Relaxed structures from a DFT study of an uncharged 180° domain wall in an SnS-type monolayer of Pb2STe (Pb and S above, Pb and Te below)

They can include metastable forms, forms that only their symmetry keeps from distorting, and reference structures, such as a clean host or a free molecule. Many lattices were held, and may come from another functional.

A free-standing sheet (12 Pb, 6 S and 6 Te atoms), relaxed in r2SCAN+rVV10:
24
Lattice="4.5962 0 0 0 26.4124 0 0 0 17" pbc="T T F"
Te 0.2 0 6.928
Te 0.2 13.206 6.928
Te 0.232 4.404 7.048
Te 0.232 8.802 7.048
Te 0.167 17.61 7.048
Te 0.167 22.008 7.048
Pb 2.53 2.199 7.206
Pb 2.57 6.603 7.24
Pb 2.53 11.007 7.206
Pb 2.466 15.405 7.206
Pb 2.425 19.809 7.24
Pb 2.466 24.213 7.206
Pb 0.2 0 9.908
S 2.446 2.132 9.875
S 2.454 6.603 9.917
S 2.446 11.075 9.875
Pb 0.2 13.206 9.908
S 2.549 15.338 9.875
S 2.541 19.809 9.917
S 2.549 24.281 9.875
Pb 0.678 4.378 10.008
Pb 0.678 8.829 10.008
Pb 4.317 17.584 10.008
Pb 4.317 22.035 10.008

A free-standing sheet (12 Pb, 6 S and 6 Te atoms), relaxed in r2SCAN+rVV10:
24
Lattice="4.5962 0 0 0 26.4124 0 0 0 17" pbc="T T F"
Te 0.099 0 7.015
Te 0.099 4.402 7.015
Te 0.099 8.804 7.015
Te 0.099 13.206 7.015
Te 0.099 17.608 7.015
Te 0.099 22.01 7.015
Pb 2.467 2.201 7.206
Pb 2.467 6.603 7.206
Pb 2.467 11.005 7.206
Pb 2.467 15.407 7.206
Pb 2.467 19.809 7.206
Pb 2.467 24.211 7.206
S 2.316 2.201 9.883
S 2.316 6.603 9.883
S 2.316 11.005 9.883
S 2.316 15.407 9.883
S 2.316 19.809 9.883
S 2.316 24.211 9.883
Pb 0.512 0 9.985
Pb 0.512 4.402 9.985
Pb 0.512 8.804 9.985
Pb 0.512 13.206 9.985
Pb 0.512 17.608 9.985
Pb 0.512 22.01 9.985

A free-standing sheet (12 Pb, 6 S and 6 Te atoms), relaxed in r2SCAN+rVV10:
24
Lattice="4.5962 0 0 0 26.4124 0 0 0 17" pbc="T T F"
Te 0.22 4.406 6.999
Te 0.231 8.804 7.028
Te 0.22 13.202 6.999
Te 0.179 17.612 6.999
Te 0.168 22.01 7.028
Te 0.179 26.409 6.999
Pb 2.498 2.201 7.2
Pb 2.556 6.605 7.222
Pb 2.556 11.003 7.222
Pb 2.498 15.407 7.2
Pb 2.44 19.812 7.222
Pb 2.44 24.209 7.222
S 2.498 2.201 9.872
S 2.427 6.589 9.897
S 2.427 11.019 9.897
S 2.498 15.407 9.872
S 2.569 19.795 9.897
S 2.569 24.226 9.897
Pb 4.412 0.022 9.966
Pb 0.583 4.38 9.966
Pb 0.64 8.804 9.999
Pb 0.583 13.229 9.966
Pb 4.412 17.586 9.966
Pb 4.355 22.01 9.999

A free-standing sheet (20 Pb, 10 S and 10 Te atoms), relaxed in r2SCAN+rVV10:
40
Lattice="4.5962 0 0 0 44.0207 0 0 0 17" pbc="T T F"
Te 0.2 0 6.901
Te 0.2 22.01 6.901
Te 0.235 4.405 7.028
Te 0.247 8.805 7.048
Te 0.247 13.206 7.048
Te 0.235 17.605 7.028
Te 0.165 26.415 7.028
Te 0.153 30.815 7.048
Te 0.153 35.216 7.048
Te 0.165 39.616 7.028
Pb 2.534 2.199 7.178
Pb 2.591 6.603 7.233
Pb 2.602 11.005 7.243
Pb 2.591 15.407 7.233
Pb 2.534 19.811 7.178
Pb 2.461 24.21 7.178
Pb 2.405 28.614 7.233
Pb 2.394 33.015 7.243
Pb 2.405 37.417 7.233
Pb 2.461 41.821 7.178
S 2.449 2.127 9.848
S 2.449 19.883 9.848
S 2.546 24.137 9.848
S 2.546 41.894 9.848
Pb 0.2 0 9.881
S 2.459 6.588 9.91
S 2.457 11.005 9.92
S 2.459 15.422 9.91
Pb 0.2 22.01 9.881
S 2.537 28.599 9.91
S 2.538 33.015 9.92
S 2.537 37.432 9.91
Pb 0.679 4.368 9.989
Pb 0.658 8.797 10.017
Pb 0.658 13.214 10.017
Pb 0.679 17.642 9.989
Pb 4.316 26.378 9.989
Pb 4.338 30.807 10.017
Pb 4.338 35.224 10.017
Pb 4.316 39.653 9.989

A free-standing sheet (20 Pb, 10 S and 10 Te atoms), relaxed in r2SCAN+rVV10:
40
Lattice="4.5962 0 0 0 44.0207 0 0 0 17" pbc="T T F"
Te 0.099 0 7.015
Te 0.099 4.402 7.015
Te 0.099 8.804 7.015
Te 0.099 13.206 7.015
Te 0.099 17.608 7.015
Te 0.099 22.01 7.015
Te 0.099 26.412 7.015
Te 0.099 30.814 7.015
Te 0.099 35.217 7.015
Te 0.099 39.619 7.015
Pb 2.467 2.201 7.206
Pb 2.467 6.603 7.206
Pb 2.467 11.005 7.206
Pb 2.467 15.407 7.206
Pb 2.467 19.809 7.206
Pb 2.467 24.211 7.206
Pb 2.467 28.613 7.206
Pb 2.467 33.015 7.206
Pb 2.467 37.418 7.206
Pb 2.467 41.82 7.206
S 2.316 2.201 9.883
S 2.316 6.603 9.883
S 2.316 11.005 9.883
S 2.316 15.407 9.883
S 2.316 19.809 9.883
S 2.316 24.211 9.883
S 2.316 28.613 9.883
S 2.316 33.015 9.883
S 2.316 37.418 9.883
S 2.316 41.82 9.883
Pb 0.512 0 9.985
Pb 0.512 4.402 9.985
Pb 0.512 8.804 9.985
Pb 0.512 13.206 9.985
Pb 0.512 17.608 9.985
Pb 0.512 22.01 9.985
Pb 0.512 26.412 9.985
Pb 0.512 30.814 9.985
Pb 0.512 35.217 9.985
Pb 0.512 39.619 9.985

A free-standing sheet (20 Pb, 10 S and 10 Te atoms), relaxed in r2SCAN+rVV10:
40
Lattice="4.5962 0 0 0 44.0207 0 0 0 17" pbc="T T F"
Te 0.221 4.407 6.98
Te 0.236 8.806 7.028
Te 0.239 13.206 7.035
Te 0.236 17.606 7.028
Te 0.221 22.006 6.98
Te 0.178 26.417 6.98
Te 0.163 30.817 7.028
Te 0.16 35.217 7.035
Te 0.163 39.616 7.028
Te 0.178 44.016 6.98
Pb 2.498 2.201 7.181
Pb 2.566 6.607 7.212
Pb 2.592 11.006 7.228
Pb 2.592 15.406 7.228
Pb 2.566 19.806 7.212
Pb 2.498 24.211 7.181
Pb 2.429 28.617 7.212
Pb 2.404 33.016 7.228
Pb 2.404 37.417 7.228
Pb 2.429 41.816 7.212
Pb 4.411 0.024 9.948
S 2.498 2.201 9.853
Pb 0.584 4.378 9.948
S 2.432 6.583 9.887
S 2.45 11.001 9.905
S 2.45 15.411 9.905
S 2.432 19.829 9.887
Pb 0.584 22.034 9.948
S 2.498 24.211 9.853
Pb 4.411 26.389 9.948
S 2.563 28.594 9.887
S 2.546 33.012 9.905
S 2.546 37.421 9.905
S 2.563 41.839 9.887
Pb 0.646 8.798 9.998
Pb 0.648 13.206 10.006
Pb 0.646 17.614 9.998
Pb 4.349 30.809 9.998
Pb 4.348 35.217 10.006
Pb 4.349 39.624 9.998

A free-standing sheet (12 Pb, 6 S and 6 Te atoms), relaxed in PBEsol:
24
Lattice="4.5158 0 0 0 26.2185 0 0 0 17" pbc="T T F"
Te 0.196 0 6.949
Te 0.196 13.109 6.949
Te 0.226 4.372 7.037
Te 0.226 8.738 7.037
Te 0.167 17.481 7.037
Te 0.167 21.847 7.037
Pb 2.481 2.181 7.288
Pb 2.511 6.555 7.322
Pb 2.481 10.928 7.288
Pb 2.428 15.29 7.288
Pb 2.397 19.664 7.322
Pb 2.428 24.037 7.288
Pb 0.196 0 9.93
Pb 0.196 13.109 9.93
S 2.41 2.126 9.954
Pb 0.593 4.345 10.003
S 2.399 6.555 9.992
Pb 0.593 8.764 10.003
S 2.41 10.983 9.954
S 2.498 15.236 9.954
Pb 4.315 17.455 10.003
S 2.509 19.664 9.992
Pb 4.315 21.873 10.003
S 2.498 24.092 9.954

A free-standing sheet (12 Pb, 6 S and 6 Te atoms), relaxed in PBEsol:
24
Lattice="4.5158 0 0 0 26.2185 0 0 0 17" pbc="T T F"
Te 0.118 0 7.012
Te 0.118 4.37 7.012
Te 0.118 8.739 7.012
Te 0.118 13.109 7.012
Te 0.118 17.479 7.012
Te 0.118 21.849 7.012
Pb 2.424 2.185 7.291
Pb 2.424 6.555 7.291
Pb 2.424 10.924 7.291
Pb 2.424 15.294 7.291
Pb 2.424 19.664 7.291
Pb 2.424 24.034 7.291
Pb 0.467 0 9.988
S 2.292 2.185 9.963
Pb 0.467 4.37 9.988
S 2.292 6.555 9.963
Pb 0.467 8.739 9.988
S 2.292 10.924 9.963
Pb 0.467 13.109 9.988
S 2.292 15.294 9.963
Pb 0.467 17.479 9.988
S 2.292 19.664 9.963
Pb 0.467 21.849 9.988
S 2.292 24.034 9.963

A free-standing sheet (12 Pb, 6 S and 6 Te atoms), relaxed in PBEsol:
24
Lattice="4.5158 0 0 0 26.2185 0 0 0 17" pbc="T T F"
Te 0.213 4.373 6.995
Te 0.224 8.739 7.033
Te 0.213 13.106 6.995
Te 0.179 17.482 6.995
Te 0.168 21.849 7.033
Te 0.179 26.215 6.995
Pb 2.454 2.185 7.281
Pb 2.497 6.555 7.308
Pb 2.497 10.924 7.308
Pb 2.454 15.294 7.281
Pb 2.411 19.665 7.308
Pb 2.411 24.033 7.308
S 2.454 2.185 9.949
S 2.454 15.294 9.949
Pb 4.414 0.025 9.966
Pb 0.495 4.344 9.966
S 2.381 6.533 9.977
Pb 0.578 8.739 10.006
S 2.381 10.946 9.977
Pb 0.495 13.135 9.966
Pb 4.414 17.454 9.966
S 2.527 19.643 9.977
Pb 4.33 21.849 10.006
S 2.527 24.055 9.977

A free-standing sheet (20 Pb, 10 S and 10 Te atoms), relaxed in PBEsol:
40
Lattice="4.5158 0 0 0 43.6975 0 0 0 17" pbc="T T F"
Te 0.196 0 6.92
Te 0.196 21.849 6.92
Te 0.229 4.372 7.015
Te 0.241 8.74 7.047
Te 0.241 13.108 7.047
Te 0.229 17.476 7.015
Te 0.163 26.221 7.015
Te 0.151 30.589 7.047
Te 0.151 34.957 7.047
Te 0.163 39.325 7.015
Pb 2.484 2.181 7.263
Pb 2.528 6.554 7.314
Pb 2.538 10.924 7.331
Pb 2.528 15.295 7.314
Pb 2.484 19.668 7.263
Pb 2.424 24.03 7.263
Pb 2.38 28.403 7.314
Pb 2.37 32.773 7.331
Pb 2.38 37.143 7.314
Pb 2.424 41.517 7.263
Pb 0.196 0 9.901
S 2.414 2.122 9.929
S 2.414 19.727 9.929
Pb 0.196 21.849 9.901
S 2.494 23.97 9.929
S 2.494 41.576 9.929
Pb 0.593 4.335 9.983
S 2.409 6.534 9.985
Pb 0.59 8.73 10.02
S 2.409 10.924 10.003
Pb 0.59 13.119 10.02
S 2.409 15.315 9.985
Pb 0.593 17.514 9.983
Pb 4.316 26.183 9.983
S 2.5 28.383 9.985
Pb 4.318 30.578 10.02
S 2.5 32.773 10.003
Pb 4.318 34.968 10.02
S 2.5 37.163 9.985
Pb 4.316 39.363 9.983

A free-standing sheet (20 Pb, 10 S and 10 Te atoms), relaxed in PBEsol:
40
Lattice="4.5158 0 0 0 43.6975 0 0 0 17" pbc="T T F"
Te 0.118 0 7.012
Te 0.118 4.37 7.012
Te 0.118 8.739 7.012
Te 0.118 13.109 7.012
Te 0.118 17.479 7.012
Te 0.118 21.849 7.012
Te 0.118 26.218 7.012
Te 0.118 30.588 7.012
Te 0.118 34.958 7.012
Te 0.118 39.328 7.012
Pb 2.424 2.185 7.291
Pb 2.424 6.555 7.291
Pb 2.424 10.924 7.291
Pb 2.424 15.294 7.291
Pb 2.424 19.664 7.291
Pb 2.424 24.034 7.291
Pb 2.424 28.403 7.291
Pb 2.424 32.773 7.291
Pb 2.424 37.143 7.291
Pb 2.424 41.513 7.291
Pb 0.467 0 9.988
S 2.292 2.185 9.963
Pb 0.467 4.37 9.988
S 2.292 6.555 9.963
Pb 0.467 8.739 9.988
S 2.292 10.924 9.963
Pb 0.467 13.109 9.988
S 2.292 15.294 9.963
Pb 0.467 17.479 9.988
S 2.292 19.664 9.963
Pb 0.467 21.849 9.988
S 2.292 24.034 9.963
Pb 0.467 26.218 9.988
S 2.292 28.403 9.963
Pb 0.467 30.588 9.988
S 2.292 32.773 9.963
Pb 0.467 34.958 9.988
S 2.292 37.143 9.963
Pb 0.467 39.328 9.988
S 2.292 41.513 9.963

A free-standing sheet (20 Pb, 10 S and 10 Te atoms), relaxed in PBEsol:
40
Lattice="4.5158 0 0 0 43.6975 0 0 0 17" pbc="T T F"
Te 0.178 -0.004 6.971
Te 0.214 4.373 6.971
Te 0.23 8.742 7.029
Te 0.234 13.109 7.044
Te 0.23 17.477 7.029
Te 0.214 21.845 6.971
Te 0.178 26.222 6.971
Te 0.162 30.591 7.029
Te 0.159 34.958 7.044
Te 0.162 39.325 7.029
Pb 2.454 2.185 7.259
Pb 2.506 6.555 7.29
Pb 2.527 10.925 7.32
Pb 2.527 15.294 7.32
Pb 2.506 19.663 7.29
Pb 2.454 24.034 7.259
Pb 2.403 28.404 7.29
Pb 2.382 32.773 7.32
Pb 2.382 37.143 7.32
Pb 2.403 41.512 7.29
Pb 4.417 0.028 9.944
S 2.454 2.185 9.927
Pb 0.492 4.341 9.944
Pb 0.492 21.877 9.944
S 2.454 24.034 9.927
Pb 4.417 26.19 9.944
S 2.39 6.521 9.959
Pb 0.582 8.722 10.003
S 2.4 10.916 9.992
Pb 0.582 13.109 10.019
S 2.4 15.303 9.992
Pb 0.582 17.496 10.003
S 2.39 19.697 9.959
S 2.518 28.37 9.959
Pb 4.326 30.571 10.003
S 2.508 32.764 9.992
Pb 4.326 34.958 10.019
S 2.508 37.152 9.992
Pb 4.326 39.345 10.003
S 2.518 41.546 9.959

A free-standing sheet (12 Pb, 6 S and 6 Te atoms), relaxed in LDA:
24
Lattice="4.4574 0 0 0 25.9878 0 0 0 17" pbc="T T F"
Te 0.194 0 6.969
Te 0.219 4.333 7.038
Te 0.219 8.661 7.038
Te 0.194 12.994 6.969
Te 0.168 17.327 7.038
Te 0.168 21.655 7.038
Pb 2.447 2.163 7.29
Pb 2.475 6.497 7.314
Pb 2.447 10.831 7.29
Pb 2.397 15.157 7.29
Pb 2.37 19.491 7.314
Pb 2.397 23.825 7.29
Pb 0.194 0 9.931
S 2.387 2.118 9.941
S 2.387 10.876 9.941
Pb 0.194 12.994 9.931
S 2.458 15.112 9.941
S 2.458 23.87 9.941
Pb 0.55 4.312 9.989
S 2.379 6.497 9.969
Pb 0.55 8.682 9.989
Pb 4.294 17.306 9.989
S 2.466 19.491 9.969
Pb 4.294 21.675 9.989

A free-standing sheet (12 Pb, 6 S and 6 Te atoms), relaxed in LDA:
24
Lattice="4.4574 0 0 0 25.9878 0 0 0 17" pbc="T T F"
Te 0.117 0 7.021
Te 0.117 4.331 7.021
Te 0.117 8.663 7.021
Te 0.117 12.994 7.021
Te 0.117 17.325 7.021
Te 0.117 21.656 7.021
Pb 2.394 2.166 7.288
Pb 2.394 6.497 7.288
Pb 2.394 10.828 7.288
Pb 2.394 15.16 7.288
Pb 2.394 19.491 7.288
Pb 2.394 23.822 7.288
S 2.276 2.166 9.944
S 2.276 6.497 9.944
S 2.276 10.828 9.944
S 2.276 15.16 9.944
S 2.276 19.491 9.944
S 2.276 23.822 9.944
Pb 0.445 0 9.979
Pb 0.445 4.331 9.979
Pb 0.445 8.663 9.979
Pb 0.445 12.994 9.979
Pb 0.445 17.325 9.979
Pb 0.445 21.656 9.979

A free-standing sheet (12 Pb, 6 S and 6 Te atoms), relaxed in LDA:
24
Lattice="4.4574 0 0 0 25.9878 0 0 0 17" pbc="T T F"
Te 0.199 4.268 7.016
Te 0.205 8.599 7.013
Te 0.201 12.931 7.016
Te 0.189 17.262 7.016
Te 0.182 21.593 7.013
Te 0.186 25.924 7.016
Pb 2.423 2.141 7.298
Pb 2.437 6.472 7.297
Pb 2.435 10.802 7.297
Pb 2.422 15.135 7.298
Pb 2.408 19.466 7.297
Pb 2.41 23.796 7.297
S 2.437 6.371 9.95
S 2.408 19.365 9.95
Pb 0.201 0.216 9.97
S 2.401 2.039 9.951
Pb 0.252 4.547 9.971
Pb 0.234 8.878 9.969
S 2.453 10.7 9.95
Pb 0.186 13.21 9.97
S 2.444 15.033 9.951
Pb 0.135 17.541 9.971
Pb 0.153 21.872 9.969
S 2.392 23.693 9.95

A free-standing sheet (12 Pb, 6 S and 6 Te atoms), relaxed in LDA:
24
Lattice="4.4574 0 0 0 25.9878 0 0 0 17" pbc="T T F"
Te 0.179 -0.002 7.001
Te 0.208 4.334 7.001
Te 0.22 8.663 7.041
Te 0.208 12.992 7.001
Te 0.179 17.327 7.001
Te 0.167 21.656 7.041
Pb 2.422 2.166 7.284
Pb 2.464 6.497 7.304
Pb 2.464 10.829 7.304
Pb 2.422 15.16 7.284
Pb 2.381 19.49 7.304
Pb 2.381 23.822 7.304
S 2.422 2.166 9.936
S 2.422 15.16 9.936
Pb 4.398 0.02 9.957
Pb 0.446 4.311 9.957
S 2.367 6.473 9.958
Pb 0.554 8.663 9.995
S 2.367 10.852 9.958
Pb 0.446 13.014 9.957
Pb 4.398 17.305 9.957
S 2.478 19.467 9.958
Pb 4.291 21.656 9.995
S 2.478 23.846 9.958

A free-standing sheet (20 Pb, 10 S and 10 Te atoms), relaxed in LDA:
40
Lattice="4.4574 0 0 0 43.3129 0 0 0 17" pbc="T T F"
Te 0.194 0 6.943
Te 0.194 21.656 6.943
Te 0.222 4.333 7.02
Te 0.234 8.663 7.049
Te 0.234 12.993 7.049
Te 0.222 17.323 7.02
Te 0.165 25.989 7.02
Te 0.154 30.319 7.049
Te 0.154 34.65 7.049
Te 0.165 38.98 7.02
Pb 2.451 2.162 7.268
Pb 2.492 6.496 7.308
Pb 2.501 10.828 7.323
Pb 2.492 15.161 7.308
Pb 2.451 19.494 7.268
Pb 2.394 23.819 7.268
Pb 2.353 28.152 7.308
Pb 2.343 32.485 7.323
Pb 2.353 36.817 7.308
Pb 2.394 41.151 7.268
Pb 0.194 0 9.906
S 2.391 2.112 9.919
S 2.391 19.544 9.919
Pb 0.194 21.656 9.906
S 2.454 23.769 9.919
S 2.454 41.2 9.919
Pb 0.551 4.302 9.973
S 2.386 6.477 9.964
Pb 0.559 8.654 10.005
S 2.387 10.828 9.979
Pb 0.559 13.003 10.005
S 2.386 15.179 9.964
Pb 0.551 17.355 9.973
Pb 4.293 25.958 9.973
S 2.459 28.134 9.964
Pb 4.285 30.31 10.005
S 2.458 32.485 9.979
Pb 4.285 34.659 10.005
S 2.459 36.836 9.964
Pb 4.293 39.011 9.973

A free-standing sheet (20 Pb, 10 S and 10 Te atoms), relaxed in LDA:
40
Lattice="4.4574 0 0 0 43.3129 0 0 0 17" pbc="T T F"
Te 0.117 0 7.021
Te 0.117 4.331 7.021
Te 0.117 8.663 7.021
Te 0.117 12.994 7.021
Te 0.117 17.325 7.021
Te 0.117 21.656 7.021
Te 0.117 25.988 7.021
Te 0.117 30.319 7.021
Te 0.117 34.65 7.021
Te 0.117 38.982 7.021
Pb 2.394 2.166 7.288
Pb 2.394 6.497 7.288
Pb 2.394 10.828 7.288
Pb 2.394 15.16 7.288
Pb 2.394 19.491 7.288
Pb 2.394 23.822 7.288
Pb 2.394 28.153 7.288
Pb 2.394 32.485 7.288
Pb 2.394 36.816 7.288
Pb 2.394 41.147 7.288
S 2.276 2.166 9.944
S 2.276 6.497 9.944
S 2.276 10.828 9.944
S 2.276 15.16 9.944
S 2.276 19.491 9.944
S 2.276 23.822 9.944
S 2.276 28.153 9.944
S 2.276 32.485 9.944
S 2.276 36.816 9.944
S 2.276 41.147 9.944
Pb 0.445 0 9.979
Pb 0.445 4.331 9.979
Pb 0.445 8.663 9.979
Pb 0.445 12.994 9.979
Pb 0.445 17.325 9.979
Pb 0.445 21.656 9.979
Pb 0.445 25.988 9.979
Pb 0.445 30.319 9.979
Pb 0.445 34.65 9.979
Pb 0.445 38.982 9.979

A free-standing sheet (20 Pb, 10 S and 10 Te atoms), relaxed in LDA:
40
Lattice="4.4574 0 0 0 43.3129 0 0 0 17" pbc="T T F"
Te 0.178 -0.003 6.961
Te 0.211 4.333 6.989
Te 0.227 8.663 7.044
Te 0.227 17.322 7.032
Te 0.209 21.653 6.961
Te 0.176 25.989 6.989
Te 0.16 30.319 7.044
Te 0.16 38.979 7.032
Te 0.231 12.992 7.056
Te 0.156 34.649 7.056
Pb 2.426 2.163 7.258
Pb 2.477 6.495 7.293
Pb 2.496 10.828 7.324
Pb 2.495 15.16 7.317
Pb 2.471 19.492 7.28
Pb 2.418 23.82 7.258
Pb 2.368 28.152 7.293
Pb 2.349 32.485 7.324
Pb 2.35 36.817 7.317
Pb 2.374 41.149 7.28
Pb 4.452 0.025 9.922
S 2.406 2.142 9.91
Pb 0.475 4.307 9.944
S 2.374 6.46 9.948
S 2.377 19.534 9.933
Pb 0.393 21.681 9.922
S 2.439 23.799 9.91
Pb 4.37 25.963 9.944
S 2.471 28.117 9.948
S 2.468 41.191 9.933
Pb 0.556 8.649 9.999
S 2.382 10.82 9.98
Pb 0.559 13 10.012
S 2.384 15.172 9.973
Pb 0.559 17.352 9.987
Pb 4.289 30.306 9.999
S 2.462 32.476 9.98
Pb 4.286 34.657 10.012
S 2.461 36.829 9.973
Pb 4.286 39.008 9.987

A free-standing sheet (20 Pb, 10 S and 10 Te atoms), relaxed in LDA:
40
Lattice="4.4574 0 0 0 43.3129 0 0 0 17" pbc="T T F"
Te 0.178 -0.003 6.976
Te 0.209 4.334 6.976
Te 0.226 8.665 7.037
Te 0.226 17.323 7.037
Te 0.209 21.654 6.976
Te 0.178 25.991 6.976
Te 0.161 30.321 7.037
Te 0.161 38.98 7.037
Te 0.23 12.994 7.054
Te 0.157 34.65 7.054
Pb 2.422 2.166 7.259
Pb 2.472 6.496 7.287
Pb 2.493 10.828 7.32
Pb 2.493 15.16 7.32
Pb 2.472 19.491 7.287
Pb 2.422 23.822 7.259
Pb 2.373 28.153 7.287
Pb 2.351 32.484 7.32
Pb 2.351 36.816 7.32
Pb 2.373 41.148 7.287
Pb 4.4 0.024 9.934
S 2.422 2.166 9.912
Pb 0.444 4.307 9.934
S 2.375 6.459 9.941
S 2.375 19.528 9.941
Pb 0.444 21.68 9.934
S 2.422 23.822 9.912
Pb 4.4 25.964 9.934
S 2.469 28.116 9.941
S 2.469 41.185 9.941
Pb 0.555 8.643 9.993
S 2.382 10.818 9.976
Pb 0.557 12.994 10.011
S 2.382 15.17 9.976
Pb 0.555 17.344 9.993
Pb 4.289 30.3 9.993
S 2.462 32.474 9.976
Pb 4.288 34.65 10.011
S 2.462 36.826 9.976
Pb 4.289 39.001 9.993
